At the HSE06+BSE level, LaO2 (C2/m, monoclinic) (remark: doubtful) shows a binding energy of the first direct exciton of 1.926 eV, a photon energy of the first optically allowed exciton resonance of 3.649 eV and an index of refraction at 589 nm (excitons included) of 2.075. At the HSE06+BSE level, Mg2HfO4 (Pbam, orthorhombic) shows a binding energy of the first direct exciton of 0.729 eV, a photon energy of the first optically allowed exciton resonance of 5.339 eV and an index of refraction at 589 nm (excitons included) of 1.934. At the HSE06+BSE level, Cs2SnTeO6 (R3) shows a binding energy of the first direct exciton of 0.920 eV and an index of refraction at 589 nm (excitons included) of 1.894. At the HSE06+BSE level, AgTlGeF6 (P312, trigonal) (-3% (0001) biaxial strain) shows a binding energy of the first direct exciton of 2.208 eV and an index of refraction at 589 nm (excitons included) of 1.655. In the lab, Na2ZrO3 (C2/c) shows a refractive index of 1.8 (at 589 nm, greatest principal value). According to HSE06+BSE, Na2ZrO3 (Cmmm, orthorhombic) has a binding energy of the first direct exciton of 0.876 eV, a photon energy of the first optically allowed exciton resonance of 4.444 eV and an index of refraction at 589 nm (excitons included) of 1.990. According to HSE06+BSE, GeIBr2 (C2/m) has a binding energy of the first direct exciton of 1.372 eV and a photon energy of the first optically allowed exciton resonance of 2.524 eV. Experiment gives unstrained SiO2 (tridymite) a refractive index of 1.47 (average). Experiment gives unstrained SiO2 (α-quartz, P3121) an exciton binding energy of 0.6 eV (single crystal, approximate, absorption edge minus first exciton peak). According to HSE06+BSE, beta-cristobalite SiO2 (I-42d, tetragonal) (+1% strain applied along the [100] axis) has a binding energy of the first direct exciton of 1.325 eV and an index of refraction at 589 nm (excitons included) of 1.516. At the HSE06+BSE level, BrCl (Cmcm, orthorhombic) (-0.5% (100) biaxial strain) shows a binding energy of the first direct exciton of 1.632 eV and a photon energy of the first optically allowed exciton resonance of 2.693 eV. According to HSE06+BSE, Ba3MoO6 (C2/m) has a binding energy of the first direct exciton of 1.266 eV and a photon energy of the first optically allowed exciton resonance of 2.920 eV. According to HSE06+BSE, RbAuH3 (I4/mmm, tetragonal) has a binding energy of the first direct exciton of 0.416 eV, a photon energy of the first optically allowed exciton resonance of 2.769 eV and an index of refraction at 589 nm (excitons included) of 2.858. At the HSE06+BSE level, Rb2SiF2Cl4 (C2/m) shows a binding energy of the first direct exciton of 1.701 eV, a photon energy of the first optically allowed exciton resonance of 4.927 eV and an index of refraction at 589 nm (excitons included) of 1.694. At the HSE06+BSE level, Rb2HfCl2Br4 (C2/m, monoclinic) shows a binding energy of the first direct exciton of 1.506 eV, a photon energy of the first optically allowed exciton resonance of 3.103 eV and an index of refraction at 589 nm (excitons included) of 1.966.